DFT results

LDA gives Ba2 Hg1 Ir1 N1 (P4/mmm) a bulk modulus of 75 GPa. PBEsol predicts that ordered Cd0.25Zn0.75Se (I-42m) has a volume of 23.7 Å³ per atom. HISS gives Au4 Bi3 Ga3 (P3m1) a density of states within about 0.2 eV of the Fermi level of 0.323 states/eV per atom. HSE06 predicts that Al8 Co1 Ni1 Rh6 (I4/mmm) has a volume of 12.7 Å³ per atom. r2SCAN+D3(BJ) gives C4H10Br2AuN10 (P-1) a formation energy of -0.04 eV per atom. rev-vdW-DF2 predicts that C2GeSi (R3m) has a calculated band gap of 0.00 eV. PBEsol predicts that CsCl-type MnRh has a density of states within about 0.2 eV of the Fermi level of 0.778 states/eV per atom, a mean Fermi velocity of 4.142 10⁵ m/s, a spin polarisation near the Fermi level of 76.75 %, a shear modulus (Hill average) of 92.85 GPa, a Young's modulus (Hill average) of 242.1 GPa and an elastic constant C11 of 288.3 GPa. optB86b-vdW gives Al2 B2 Ni1 (P4/mbm) a formation energy of -0.18 eV per atom. optB88-vdW gives TaAgCu (P4/nmm) (-1% uniaxial strain along [100]) a volume of 16.0 Å³ per atom. PBEsol predicts that PbSr4O5 (C2/m) (remark: doubtful) has a hole mass (harmonic mean over directions) of 3.504 m_e. LDA gives HgScAu (P63/mmc) a density of states within about 0.4 eV of the Fermi level of 0.564 states/eV per atom. AM05 gives Fe3 Si2 (R-3m) a magnetic moment of 0.89 μB per atom.